HSE predicts that a Gd-for-Zr substitution (Gd_Zr) in zirconia (ZrO2) (Pca2_1) (remark: the host's gap may be too narrow; not checked against measurements; 4f levels left out) has a transition level ε(-/+) measured from the VBM of 0.81 eV and a transition level ε(-/+) measured down from the CBM of 4.72 eV.
HSE predicts that the Zn–O complex (Zn_Ga–O_P) in gallium phosphide (GaP) (net spin moment: 0 μB for charge 0, 1 μB for charge -1) (remark: one charge is never the lowest (negative U)) has an acceptor ionization energy (-/0) of 2.01 eV and a transition level ε(-/0) measured down from the CBM of 0.25 eV.
HSE predicts that interstitial Ta in hexagonal La2O3 (P-3m1) (remark: a lower state may be missing; spin-orbit coupling matters here, and is left out; less sure for a partly filled d or f shell; r2SCAN misplaces the host's 4f levels; an unsure finite-size correction; the host's gap may be too narrow; this method missed its lab check) has a transition level ε(3+/5+) measured from the VBM of 3.32 eV and a transition level ε(3+/5+) measured down from the CBM of 1.96 eV.
HSE predicts that a Re-for-Ta substitution (Re_Ta) in B-tantalum pentoxide (remark: spin-orbit coupling matters here, and is left out; less sure for a partly filled d or f shell; the host's gap is unsure) has a transition level ε(+/2+) measured from the VBM of 2.44 eV, a transition level ε(+/2+) measured down from the CBM of 2.32 eV, a transition level ε(2-/-) measured from the VBM of 4.34 eV and a transition level ε(2-/-) measured down from the CBM of 0.42 eV.
r2SCAN+rVV10 gives a vacancy of S in free-standing monolayer WS2 (2H) under 4% biaxial tension (remark: such values missed their lab check) an acceptor ionization energy (-/0) of 1.21 eV, a transition level ε(-/0) measured down from the CBM of -0.19 eV and a charge-state transition energy E(0/-1) on the absolute vacuum scale of -4.48 eV.
DD-RSH-CAM predicts that a N-for-O substitution (N_O) in HZO (HfZrO4) (P2_1) (ordered alloy, 2a site coordinated by 2 Zr, 1 Hf and 1 O at an average distance of 2.21 Å) (remark: an unsure finite-size correction; the carriers may be the host's own; a charge may not be stable; this method missed its lab check) has a transition level ε(4+/5+) measured from the VBM of 0.76 eV and a transition level ε(4+/5+) measured down from the CBM of 5.98 eV.
rev-vdW-DF2 predicts that a vacant sulfur site in free-standing monolayer MoS2 (2H polytype) with both in-plane lattice constants expanded by 4% (remark: such values missed their lab check) has a transition level ε(0/+) measured from the VBM of -0.82 eV, a donor ionization energy (0/+) of 1.72 eV, a charge-state transition energy E(+1/0) on the absolute vacuum scale of -6.76 eV, an acceptor ionization energy (-/0) of 1.07 eV, a transition level ε(-/0) measured down from the CBM of -0.17 eV and a charge-state transition energy E(0/-1) on the absolute vacuum scale of -4.87 eV.
HISS predicts that a P-for-O substitution (P_O) in sapphire (alumina) (net spin moment: 0 μB for charge +1, 1 μB for charge 0) (remark: this method missed its lab check) has a transition level ε(0/+) measured from the VBM of 4.29 eV and a donor ionization energy (0/+) of 5.15 eV.
HSE predicts that palladium ad-atom on a free-standing InSe sheet one layer thick (remark: the carrier is lower when delocalised; such values missed their lab check) has an acceptor ionization energy (-/0) of 2.66 eV, a transition level ε(-/0) measured down from the CBM of -0.39 eV and a charge-state transition energy E(0/-1) on the absolute vacuum scale of -3.78 eV.
PBEsol on r2SCAN geometries predicts that an isolated Ga atom dissolved in a-SiOₓ of composition x = 1.5 (averaged over the lowest-energy site in each cell) (remark: not checked against measurements; the glass is a bond-switching model; charge or spin leaves the guest in some cells; a charge between them is left out, as it didn't stay on the guest; inside a band) has a transition level ε(+/3+) measured from the VBM of -1.09 eV.
dielectric-dependent range-separated hybrid r2SCAN gives intralayer C interstitial in free-standing monolayer 1T-SnS2 (remark: depends on the cell's size; the same atoms are lower as another defect; such values missed their lab check) a transition level ε(0/+) measured from the VBM of 2.15 eV, a donor ionization energy (0/+) of 1.43 eV, a charge-state transition energy E(+1/0) on the absolute vacuum scale of -5.88 eV, an acceptor ionization energy (-/0) of 2.99 eV, a transition level ε(-/0) measured down from the CBM of 0.59 eV and a charge-state transition energy E(0/-1) on the absolute vacuum scale of -5.04 eV.
HSE gives single Se adatom on a freestanding 1T-ZrSe2 monolayer (remark: one charge is never the lowest in HSE06 (negative U); such values missed their lab check) an acceptor ionization energy (-/0) of 1.68 eV, a transition level ε(-/0) measured down from the CBM of -0.47 eV, a charge-state transition energy E(0/-1) on the absolute vacuum scale of -4.50 eV, a transition level ε(2-/-) measured from the VBM of 0.78 eV, a transition level ε(2-/-) measured down from the CBM of 0.43 eV and a charge-state transition energy E(-1/-2) on the absolute vacuum scale of -5.40 eV.
dielectric-dependent range-separated hybrid r2SCAN gives Nb_W–V_Se complex in free-standing monolayer 2H-WSe2 (remark: depends on the cell's size; a charge is only barely stable; such values missed their lab check) a transition level ε(0/+) measured from the VBM of 0.04 eV, a donor ionization energy (0/+) of 2.54 eV and a charge-state transition energy E(+1/0) on the absolute vacuum scale of -5.73 eV.
HSE gives S_W in free-standing monolayer Janus 2H-WSSe (remark: such values missed their lab check) a transition level ε(0/+) measured from the VBM of 0.22 eV, a donor ionization energy (0/+) of 2.02 eV, a charge-state transition energy E(+1/0) on the absolute vacuum scale of -5.59 eV, an acceptor ionization energy (-/0) of 1.48 eV, a transition level ε(-/0) measured down from the CBM of 0.76 eV and a charge-state transition energy E(0/-1) on the absolute vacuum scale of -4.34 eV.
G0W0 from r2SCAN + r2SCAN relaxation energies predicts that interstitial As in CaF2 (Fm-3m) (remark: a lower state may be missing; an unsure finite-size correction; the host's gap may be too narrow; not converged with the cell's size; not checked against measurements) has a transition level ε(2+/3+) measured from the VBM of 5.63 eV.
r2SCAN with HSE06 band edges gives an interstitial Cr atom (Cr_i) in anatase titanium dioxide (I4_1/amd) (remark: a lower state may be missing; less sure for a partly filled d or f shell; an unsure finite-size correction; the host's gap is unsure) a transition level ε(5+/6+) measured from the VBM of 0.55 eV, a transition level ε(5+/6+) measured down from the CBM of 3.08 eV, a transition level ε(4+/5+) measured from the VBM of 1.19 eV and a transition level ε(4+/5+) measured down from the CBM of 2.45 eV.
HSE gives a Ta-for-Dy substitution (Ta_Dy) in cubic dysprosium oxide (at the 24d position, 6 × O at ⟨d⟩ = 2.28 Å) (remark: spin-orbit coupling matters here, and is left out; less sure for a partly filled d or f shell; a charge may not be stable; the host's gap may be too narrow) a transition level ε(+/2+) measured from the VBM of 4.63 eV, a transition level ε(+/2+) measured down from the CBM of 0.84 eV, a transition level ε(0/+) measured from the VBM of 4.74 eV and a donor ionization energy (0/+) of 0.73 eV.
DD-RSH-CAM predicts that substitutional Cd (Cd_Si) in silicon (Si) has a transition level ε(0/+) measured from the VBM of 0.24 eV, a donor ionization energy (0/+) of 0.84 eV, an acceptor ionization energy (-/0) of 0.56 eV and a transition level ε(-/0) measured down from the CBM of 0.53 eV. Measurements on Si (Fd-3m) find a defect level above the valence band of 0.55 eV (for Cd, acceptor) and a defect level below the conduction band of 0.45 eV (for Cd, acceptor).
dielectric-dependent range-separated hybrid r2SCAN predicts that a vacancy of Pt beside a vacancy of Se in free-standing monolayer 1T-PtSe2 (remark: such values missed their lab check) has a transition level ε(0/+) measured from the VBM of 0.64 eV, a donor ionization energy (0/+) of 1.84 eV, a charge-state transition energy E(+1/0) on the absolute vacuum scale of -5.80 eV, an acceptor ionization energy (-/0) of 1.79 eV, a transition level ε(-/0) measured down from the CBM of 0.68 eV and a charge-state transition energy E(0/-1) on the absolute vacuum scale of -4.65 eV.
HSE gives the vacancy–Al complex (Va_O–Al_Ga) in IGZO (InGaZnO4) (P2/m) (with an ordered cation distribution, O site with local environment 2 Ga + 2 Zn, mean neighbour distance 1.99 Å, net spin moment 1 μB when the charge is +1 and 0 μB when it is 0, in a metastable geometry when it is +1) (remark: one charge is never the lowest (negative U); the pair isn't bound at some charges) a transition level ε(0/+) measured from the VBM of 2.17 eV and a donor ionization energy (0/+) of 0.85 eV.
DD-RSH-CAM predicts that F on O's site in monoclinic HfO2 (P21/c) (on the 4e site with 3 Hf + 1 O neighbours at a mean 2.19 Å) (remark: a charge may not be stable; this method missed its lab check) has a transition level ε(0/+) measured from the VBM of 6.28 eV, a donor ionization energy (0/+) of 0.50 eV, an acceptor ionization energy (-/0) of 6.38 eV and a transition level ε(-/0) measured down from the CBM of 0.40 eV.
HSE predicts that an interstitial C atom (C_i) in aluminum nitride (AlN) (overall spin moment 0 μB when the defect charge is +2, 1 μB when it is +1, metastable arrangement when it is +2) has a transition level ε(+/2+) measured from the VBM of 2.11 eV and a transition level ε(+/2+) measured down from the CBM of 3.49 eV.
HSE predicts that Ta on B's site in Al7BN8 (Cm) (an ordered alloy) (remark: spin-orbit coupling matters here, and is left out; less sure for a partly filled d or f shell; a charge may not be stable; the carriers may be the host's own; the host's gap may be too narrow) has an acceptor ionization energy (-/0) of 4.75 eV, a transition level ε(-/0) measured down from the CBM of 0.30 eV, a transition level ε(2-/-) measured from the VBM of 4.91 eV and a transition level ε(2-/-) measured down from the CBM of 0.15 eV.
DD-r2SCAN gives Pb on Si's site in alpha-quartz SiO2 (P3221) (in its lowest form at each charge) (remark: not checked against measurements) an acceptor ionization energy (-/0) of 6.54 eV, a pressure dependence of the (0/-1) level above EV, d(ET − EV)/dP of 88 meV/GPa and a d[EC − ε(0/-1)]/dP of 41 meV/GPa.